Simulation summary

180°-twisted GeI2 bilayer with AbC CbA stacking, stacking listed bottom to top, anions in uppercase | r2SCAN+rVV10 (remark: not checked against measurements) | energy relative to AbC AcB stacking 72.32 meV per unit cell | interlayer spacing between the facing atomic planes 4.132 Å